{"compound": "Ag1 Au3 Pt2", "space_group": "Amm2, no. 38", "method": "DFT (r2SCAN)", "net magnetic moment [μB/atom]": 0.00}
{"compound": "Au1 Nb2 Sb2 Si2", "space_group": "P-4m2, no. 115", "method": "DFT (r2SCAN)", "net magnetic moment [μB/atom]": 0.00}